First-principles data

Q: What does r2SCAN+rVV10 give for a free-standing (001) film of 6 cation layers cut from antipolar orthorhombic (Pbca) Hf0.5Zr0.5O2 (indexed on a 10.0 × 5.2 × 5.1 Å cell, Hf and Zr in alternate planes, with 5 H2O taken up on each face per 53 Å² cell) (remark: not checked against measurements)?
A: The cation layer 1 effective coordination number (layers numbered from the surface, mean of top and bottom) is 6.9, the cation layer 2 effective coordination number (layers numbered from the surface, mean of top and bottom) is 6.8 and the cation layer 3 effective coordination number (layers numbered from the surface, mean of top and bottom) is 6.9.